Computed values

When P_W in 2H-WSe2 (P63/mmc) (using elemental reference phases for the atomic chemical potentials) is calculated with HSE06 (remark: a hybrid suits this metal reservoir poorly; not checked against measurements), the midgap formation energy is 4.27 eV, the stable charge state q at midgap EF is -1 e, the formation energy E_f of the defect with charge 0 for a Fermi level at the top of the valence band is 4.52 eV and the formation energy E_f of the defect with charge -1 for a Fermi level at the top of the valence band is 5.03 eV.